Task: estimate the r²SCAN result for BiRhSe (space group P213).
Answer: mean Bader charge on bismuth atoms 0.64 e, mean Bader charge on rhodium atoms -0.15 e and mean Bader charge on selenium atoms -0.49 e